Calculated properties

Crystal, Space group, Case, Functional, Remark, Local spin population from Voronoi analysis [electrons]
monoclinic HfO2, P21/c, "C on O's site next to Si on Hf's site, charge -1, spin 1/2, on the O site with 4 Hf at a mean 2.20 Å, about C1 symmetry, nucleus: Si with 3 O at 1.66 to 1.74 Å and 1 C at 1.85 Å, part of the defect, 1.85 Å from the atom with the most spin", PBEsol on HSE06 geometries, this charge is never the stable one, 0.003
diamond cubic Si, Fd-3m, "Bi on Si's site next to interstitial Si, charge 0, spin 1/2, about Cs symmetry, nucleus: Si with 4 Si at 2.33 to 2.37 Å, 5.27 Å from the atom with the most spin, mean of 2 alike", r2SCAN on HSE06 geometries, -, 0.015